When TlKMnF4 in I4mm is calculated with r2SCAN meta-GGA, the magnetization M is 0.71 μ_B/atom.
We ran r2SCAN+rVV10 on InCrO3 in Pna2_1 ((100) in-plane biaxial strain of +2.4%) and found that its magnetization M is 0.60 μ_B/atom.
When NaNiV2O7 in P2/c is calculated with PBE+U, the magnetization M is 0.09 μ_B/atom.
We ran DFT (PBE) on Ni (nickel) and found that its magnetization M is 0.59 μ_B/atom. As measured, it has a saturation moment per atom of 0.6 μB (bulk value).